| Crystal | Space group | System | Functional | Remark | Result |
|---|---|---|---|---|---|
| Ti3Cu2Ga | P4/mmm | (110) surface, 5.9 Å film | DFT-PBEsol | - | density of electronic states g(E) within roughly 0.2 eV on either side of the Fermi level 1.261 states/eV per atom |
| Zr4AuGa | P4/mcc | (101) surface, 8.4 Å film | hybrid DFT (HSE06) | - | density of electronic states g(E) within roughly 0.2 eV on either side of the Fermi level 0.726 states/eV per atom |
| monoclinic TaCs2Br2I4 | C2/m, no. 12 | K dopant on a Cs site, 1 of 8 replaced | SevenNet-0 (machine-learned potential) | - | ΔE_sub 0.39 eV |
| trigonal Al4In2As3Sb3 | P3m1, no. 156 | Sn dopant on a Sb site (site 3 of 3), 1 of 12 replaced | MACE-MPA-0+D3(BJ) (machine-learned potential) | - | ΔE_sub 0.51 eV |
| La2Au4Ga3Sb | P-4m2 | Sn substituting for Sb, 1 in 4 | hybrid DFT (HSE06) | - | density of electronic states g(E) within roughly 0.4 eV on either side of the Fermi level 0.406 states/eV per atom |
| tetragonal Al8Co4Sc | I4/mmm, no. 139 | neutral Sc-on-Co antisite, 26 atoms per supercell, pure elements as reference | DFT (LDA) | doubtful: it includes the strain energy of another functional's geometry | formation enthalpy 1.49 eV |
| Rh3Ir | - | (111)-oriented film, film thickness ~11 Å | DFT (LDA) | - | density of electronic states g(E) within roughly 0.2 eV on either side of the Fermi level 1.440 states/eV per atom |
| tetragonal Fe2RuScC | P4/mmm, no. 123 | neutral Fe monovacancy, 30 atoms per supercell, pure elements as reference | hybrid DFT (HSE06) | doubtful: it includes the strain energy of another functional's geometry | formation enthalpy 0.88 eV |
| tetragonal Ni2RhFe | I4/mmm, no. 139 | neutral Ni-on-Fe antisite, 36-atom supercell | DFT (r2SCAN) | - | avg. 1NN radial relaxation around the defect (+ outward, − inward) -0.010 angstrom; largest displacement of a host atom 0.014 angstrom |
| orthorhombic MoPAs(010) surface | Cmc21, no. 36 | 5.7 Å slab | DFT-PBEsol | - | work function 4.86 eV |
| cubic CoLaSrH6 | F-43m, no. 216 | neutral native La interstitial, 36-atom supercell | DFT-PBEsol | doubtful | total magnetization of the cell 6.161 μ_B |
| tetragonal PdFeYSi2(100) surface | I-4m2, no. 119 | 11.8 Å slab | DFT (LDA) | - | total magnetic moment per atom 0.07 μB/atom |
| Al2CO | P-4m2 | neutral O vacancy, 32-atom cell | DFT (r2SCAN) | - | avg. 1NN radial relaxation around the defect (+ outward, − inward) -0.018 angstrom; largest displacement of a host atom 0.049 angstrom |
| tetragonal Pd9Ti2Ge | P4/mmm, no. 123 | neutral Ge monovacancy, 48 atoms per supercell, pure elements as reference | r2SCAN+D3(BJ) | - | formation enthalpy 2.12 eV |
| monoclinic IrRuS4 | P21/c, no. 14 | - | revTPSS | - | density of electronic states g(E) within roughly 0.4 eV on either side of the Fermi level 0.499 states/eV per atom |
| hexagonal GaTi4GeN2 | P-6m2, no. 187 | Pb dopant on a Ga site, 1 of 4 replaced | hybrid DFT (HSE06) | doubtful | ΔE_sub 1.43 eV |